Computed values

Formula & Case & Functional & Remark & Molybdenum 3d5/2 electron binding energy below the Fermi level after calibration against a single experimental peak [eV] & XPS chemical shift of Mo 3d5/2 from the substrate component [eV] \\
\hline
bare Mo(110) & surface Mo atom (bonded to 10 Mo, and to 2 Cl and Mo of the adsorbate; 0.1 Å above the adsorbate-free surface's top heavy atom) beside the adsorbed product of the step MoOCl4 → MoOCl3* + Cl*, coverage 0.89 per nm² & PBEsol ΔSCF on r2SCAN+rVV10 geometries & its lab check passed, but had no case like this; the product may have lower forms & 227.86 & -0.04 \\